First-principles data

Q: What does r2SCAN give for UCoNi in Imma?
A: The ρ is 13.99 g/cm³, the E_compound − E_competing phases is 55 meV/atom and the electronic DOS g(EF) is 0.88 per eV per atom.

Q: What does r2SCAN give for monoclinic WLa4Si5O18 in No. 6?
A: The ρ is 4.80 g/cm³ and the cohesive energy of the solid is 6.66 eV atom⁻¹.

Task: estimate the r2SCAN result for Th5Pd2 in C2/c.
Answer: ρ 11.34 g/cm³, E_compound − E_competing phases 55 meV/atom, cohesive energy of the solid 5.80 eV atom⁻¹ and electronic DOS g(EF) 1.10 per eV per atom

Task: estimate the r2SCAN result for Mn2Ni5Si in P4/mmm.
Answer: ρ 8.03 g/cm³, E_compound − E_competing phases 56 meV/atom, cohesive energy of the solid 4.62 eV atom⁻¹ and electronic DOS g(EF) 0.53 per eV per atom

Task: estimate the r²SCAN+U result for triclinic Mn8CuY7Te8O48 in No. 1.
Answer: ρ 5.48 g/cm³ and E_compound − E_competing phases 11 meV/atom

Task: estimate the r2SCAN result for orthorhombic CaSr2P4 in No. 43.
Answer: ρ 3.22 g/cm³, E_compound − E_competing phases 15 meV/atom and cohesive energy of the solid 3.89 eV atom⁻¹

Task: estimate the r2SCAN result for Sn3GeO8 in Immm.
Answer: ρ 6.75 g/cm³, E_compound − E_competing phases 34 meV/atom and cohesive energy of the solid 4.81 eV atom⁻¹

Q: What does r2SCAN give for Rh6CuIn5 in Cmmm?
A: The ρ is 10.98 g/cm³, the E_compound − E_competing phases is -15 meV/atom, the cohesive energy of the solid is 4.49 eV atom⁻¹ and the electronic DOS g(EF) is 0.21 per eV per atom.

Task: estimate the HSE06 result for triclinic Nb3Mg5La7BaO24 in No. 1.
Answer: ρ 6.20 g/cm³ and E_compound − E_competing phases 27 meV/atom

Q: What does r2SCAN give for rhombohedral Pd3Se2 in No. 155?
A: The ρ is 8.33 g/cm³, the E_compound − E_competing phases is 18 meV/atom and the electronic DOS g(EF) is 0.38 per eV per atom.

Q: What does r²SCAN+rVV10 give for monoclinic Sn3SrSe4 in No. 6?
A: The ρ is 5.69 g/cm³, the E_compound − E_competing phases is 31 meV/atom and the cohesive energy of the solid is 3.82 eV atom⁻¹.

Task: estimate the r2SCAN result for hexagonal Ga5Ta6 in No. 194.
Answer: ρ 12.81 g/cm³, E_compound − E_competing phases 82 meV/atom, cohesive energy of the solid 5.89 eV atom⁻¹ and electronic DOS g(EF) 0.46 per eV per atom